Compound	Symmetry	Method	Formation energy [eV per atom]
ScNbMn2	P4/mmm	PET-OMat-S (machine-learned potential)	-0.04
ordered MgSi0.5Ge0.5Bi2	I-4	DFT (PBEsol)	0.14
WPd4	I4/mmm	RPA@r2SCAN	-0.04
KTlO2	P63/mmc	SevenNet-l3i5 (machine-learned potential)	-1.05